Calculated properties

We ran r2SCAN+rVV10 on t-phase HfO2 (P42/nmc) with 6.25% Lu (cation-site basis) and 1.56% compensating O vacancies (O-site basis) (clamped to the polar phase's (111) plane at 0% biaxial strain, in its own lowest orientation, one quasi-random Hf30Lu2O63 cell) (remark: this method missed its lab check; the tetragonal cell is distorted, and is tetragonal only on average) and found that its ⟨ε^S⟩, static relative permittivity is 45.0, its static permittivity normal to the film at fixed strain, with its fourfold axis at about 55° to the film's normal is 38.0, its lowest principal static dielectric constant at constant strain is 18.7, its second-largest principal static permittivity at constant strain is 43.7 and its highest principal component of the static clamped-strain permittivity is 72.6.

We ran DFT-PBEsol on Sr/Mo co-substituted HfO2 (monoclinic, P21/c) with cation fractions of 3.12% and 3.12%, respectively (stress-free, one quasi-random Hf30SrMoO64 cell) and found that its ⟨ε^S⟩, static relative permittivity is 19.4, its lowest principal static dielectric constant at constant strain is 15.7, its second-largest principal static permittivity at constant strain is 20.2 and its highest principal component of the static clamped-strain permittivity is 22.2.

When Sr-deficient perovskite SrZrO3 with 1 Sr-site vacancy and 2 Sr-site Y per 8 f.u. (lowest arrangement found, stress-free, space group Pm, pseudocubic axes a ≤ b ≤ c, single domain at 0 K and fixed strain) is calculated with r2SCAN+rVV10 with PBEsol's Born charges and ε∞ (remark: this method missed its lab check), the average static dielectric constant is 28.6, the static dielectric constant ε0 in the a direction is 31.7, the εb(0) is 27.9 and the c-axis static dielectric constant is 26.3.

We ran hybrid DFT (HSE06) on monoclinic (P21/c) HfO2 with Y on 6.25% of the cation sites and W on 3.12% of the cation sites (stress-free, one quasi-random Hf29Y2WO64 cell) and found that its ⟨ε^S⟩, static relative permittivity is 17.7, its lowest principal static dielectric constant at constant strain is 14.6, its second-largest principal static permittivity at constant strain is 18.3 and its highest principal component of the static clamped-strain permittivity is 20.3.